Simulation summary

| formula | system | functional | remark | ⁷¹Ga C_Q magnitude averaged over all sites [MHz] | average absolute nuclear quadrupole coupling constant (C_Q) of ⁷¹Ga for the 11 sites with 4-fold oxygen coordination [MHz] | average absolute nuclear quadrupole coupling constant (C_Q) of ⁷¹Ga for the 3 sites with 5-fold oxygen coordination [MHz] |
|---|---|---|---|---|---|---|
| amorphous mixed oxide of indium, gallium and zinc in the atomic proportions 2:1:2 | 14 Ga atoms, no defects, quench #5 | LAK on r2SCAN geometries | such values missed their lab check; a learned potential made the glass | 16.3 | 16.9 | 14.5 |